First-principles data

Compound & Space group & Case & Theory & Remark & Result & measured \\
\hline
Mg₂Zn₃S₄Te & R3m, rhombohedral & -0.75% biaxial strain in the (0001) plane & DFT-HSE06 & - & strain along the (0001) plane normal 0.462 % & - \\
La4Lu2O9 & P3m1 & - & DFT-PBEsol & - & density ρ 7.835 g cm⁻³; mean nearest-neighbour distance 2.311 Å; unit-cell parameter a 3.802 Å; lattice parameter c 17.77 Å; average nearest-neighbor distance at the 4-coordinate Lu site 2.207 Å & - \\
SrCa3S4 & P4/mmm & +1.5% uniaxial strain along [110] & BEEF-vdW & - & cell volume per atom 25 A^3/atom & - \\
MgZrN2 & R-3m & -3% biaxial strain in the (0001) plane & DFT-r2SCAN & - & unit-cell parameter a 3.116 Å; lattice parameter c 15.54 Å; density ρ 5.472 g cm⁻³; mean nearest-neighbour distance 2.205 Å; min. Zr–1NN distance 2.193 Å; longest center-to-vertex distance in the Zr coordination polyhedron 2.193 Å & - \\
Mg₂Mn₃O₈ & P6₃mc, hexagonal & - & BEEF-vdW & - & net magnetization 0.7 μ_B/atom & - \\
Nb4Cu3 & P6/mmm & - & DFT (LDA) & - & average DOS within approximately ±0.2 eV of the Fermi level 0.929 states/eV per atom & - \\
Na₂GeMoN₄ & I4̄, tetragonal & - & r2SCAN+D3(BJ)-ATM & without LO-TO splitting & highest optical phonon frequency at Γ 978 1/cm & - \\
In₂Ga₂Se₃Te & Cm, monoclinic & - & DFT (LDA) & - & E_form -0.5 eV per atom & - \\
SrIr₃Ga₂ & P6/mmm, hexagonal & - & DFT-PBEsol & without LO-TO splitting & highest optical phonon frequency at Γ 274 1/cm & - \\
Nb₆Al₂InC₃ & Cm, monoclinic & - & DFT-PBEsol & - & average DOS within approximately ±0.4 eV of the Fermi level 0.364 states/eV per atom; Hill shear modulus 117.7 GPa; Hill-averaged Young's modulus 289.9 GPa; highest Γ-point phonon frequency of the simulation cell 659.4 1/cm; mixing enthalpy with respect to R3m Nb₂InC and R3m Nb₂AlC 8.880 meV atom⁻¹; ν (Hill average) 0.232 & - \\
CaNiAg₄ & P6̄m2, hexagonal & - & SevenNet-0 (machine-learned potential) & - & elastic stiffness coefficient c44 19.86 GPa; ν (Hill average) 0.364; isotropic aggregate VP 3.845 km s⁻¹; polycrystalline shear wave velocity 1.778 km s⁻¹; elastic-constant Debye temperature TD 219.3 K & - \\
L21 Co₂MnTi & - & - & DFT-PBEsol & - & average DOS within approximately ±0.2 eV of the Fermi level 0.518 states/eV per atom; Fermi-surface average of vF 2.981 10⁵ m/s; spin polarization near the Fermi level 53.63 %; maximum site-projected spin moment 2.985 μB & - \\
Fe₂Ni₂Al & R3̄m, rhombohedral & - & HSE12s & - & net magnetization 1.7 μ_B/atom & - \\
Rb₃K₃OS₂ & Fmm2, orthorhombic & - & r2SCAN+D3(BJ)-ATM & - & E_form -1.2 eV per atom & - \\
TaIrTiAl & F4̄3m, cubic & - & vdW-DF-C09 & not the ground state & average DOS within approximately ±0.2 eV of the Fermi level 1.012 states/eV per atom; Fermi-surface average of vF 2.420 10⁵ m/s; spin polarization near the Fermi level -1.92 %; maximum site-projected spin moment 1.202 μB & - \\
Ba₄PoTe₃ & Pm3̄m, cubic & +0.8% biaxial strain in the (001) plane & DFT-PBEsol & - & lowest zone-centre optic mode frequency (negative when imaginary) 35.98 1/cm; average electronic part of the relative permittivity 6.399; orientationally averaged refractive index in the long-wavelength limit 2.530 & - \\
Ta2CoAl3 & R-3m & at 2.5 GPa & DFT (LDA) & - & average DOS within approximately ±0.2 eV of the Fermi level 0.760 states/eV per atom & - \\
IrLiIn₂ & Fm3̄m, cubic & - & DFT-HSE06 & doubtful: it includes the strain energy of another functional's geometry & E_form -0.4 eV per atom & - \\
HfRhCuSn & F-43m & - & DFT-PBEsol & without LO-TO splitting & highest optical phonon frequency at Γ 166 1/cm & - \\
MnCu₂Al₃ & Cmmm, orthorhombic & - & MS1 & - & net magnetization 0.0 μ_B/atom & - \\
CsNaO₂Cl & Cm, monoclinic & - & DFT-PBEsol & - & elastic-constant Debye temperature TD 178.1 K & - \\
TiW₄ & P1̄, triclinic & - & LAK & - & average DOS within approximately ±0.4 eV of the Fermi level 0.586 states/eV per atom & - \\
skippenite (Bi2Se2Te) & R-3m & - & PET-OMat-S+D3(BJ) (machine-learned potential) & - & average lattice thermal conductivity at 300 K 1.949 W m⁻¹ K⁻¹; lattice thermal conductivity perpendicular to the c axis at 300 K 2.494 W m⁻¹ K⁻¹; κL,c(300 K) 0.859 W m⁻¹ K⁻¹; isotopically pure lattice thermal conductivity κ_pure at 300 K, averaged over x, y and z 1.965 W m⁻¹ K⁻¹ & thermal conductivity = 1.45 W/(m K) (total, n-type), thermal conductivity = 1.45 W/(m K) (n-type) \\
SnTiSe₂Te₂ & P3m1, trigonal & - & HSE06+D3(BJ) & - & bulk modulus B 40 GPa & - \\